## otherwise H-covered Ge(001)-2×1, reaction SnH3* + H* → SnH2* + H2(g) (elimination from an adsorbed fragment; the group's H leaves with the other site's H) at neighbouring atoms of two dimers in one row (Ge-SnH3 and Ge-H), 2.56 nm² cell
r2SCAN+rVV10 results
d(H–H) at the TS (bond formed): 0.77 Å
TS bond length of the Sn–H bond that is cleaved: 2.65 Å
TS bond length of the Ge–H bond that is cleaved: 2.48 Å
minimum possible magnitude of the imaginary frequency at the saddle point: 190 cm^-1

## α-cristobalite SiO2(101) with 4.9 single silanols per nm², reaction O-H* + AlH3(NEtMe2) → O-AlH2(NEtMe2)* + H2 (first ligand exchange), 1.63 nm² cell
r2SCAN+rVV10 results
H–H separation in the transition state (bond formed in the reaction): 1.49 Å
TS bond length of the new Al-O bond: 2.41 Å
TS bond length of the scissile O-H bond: 0.99 Å
TS bond length of the scissile Al-H bond: 1.69 Å

## (110) surface of GaP, otherwise clean, reaction H* + H* → H2(g) (recombinative desorption) at two bonded surface atoms (Ga-H and P-H), in-plane supercell area of 1.25 nm²
r2SCAN+rVV10 results
H–H separation in the transition state (bond formed in the reaction): 1.16 Å
TS bond length of the scissile Ga-H bond: 1.68 Å
TS bond length of the scissile P-H bond: 1.72 Å
lower limit on ν$_i$ of the TS imaginary mode: 1159 cm^-1